Calculated properties

ordered In0.5Al0.5P in P-4m2, no. 115, substitutional Nb impurity at the In site / HSE06 (remark: a charge may not be stable) / most positive stable charge state: 2 e / lowest stable charge state: -1 e